First-principles data

DFT (LDA) run on Ni2Rh3Hf3B in P-62m, point defect Rh_Hf^0, supercell of 27 atoms finished: DOS within ~0.4 eV of EF = 0.478 states/eV per atom
DFT-r2SCAN run on Pb4SSe3 in Cmmm, Te substituting for Se (site 1 of 2), 1 in 12 finished: calculated maximum bandgap in the neighbourhood of the Fermi energy = 0.583 eV, calculated energy of the lowest unoccupied state relative to the highest occupied state = 0.583 eV
rVV10 run on cobaltous bromide in P-3m1, nanosheet, layer count 2 finished: energy of cleavage = 0.31 J/m^2
DFT-r2SCAN run on Al2Cu3Pt2 in R3m finished: calculated band-gap energy = 0.00 eV
DFT-r2SCAN run on PbCu4Pt3 in P-1 finished: V/N = 14.6 Å³/atom
DFT-HSE06 run on Rh8W, slab model of the (110) surface, ~11 Å thick ({100} of the parent cubic lattice), outermost Rh replaced by Pd finished: DOS within ~0.2 eV of EF = 0.556 states/eV per atom
r2SCAN+rVV10 run on Ag2GaBS4 in I-4 finished: CBM effective mass = 0.22 m_0
DFT-HSE06 run on HfAg2BaSe4(001) in I222, slab thickness = 4.2 Å finished: calculated band-gap energy = 3.22 eV